Computed values

Y5BSe4 (I4/m), neutral Se-on-B antisite, 40-atom cell, from the pure elements by DFT (PBEsol) (remark: doubtful) => defect formation enthalpy ΔH_f -2.92 eV
WPdNi₂Ge₂ (P4mm, no. 99), neutral palladium on the nickel site (Pd_Ni), pure-element reservoirs, 24-atom supercell by r2SCAN+rVV10 => defect formation enthalpy ΔH_f 0.37 eV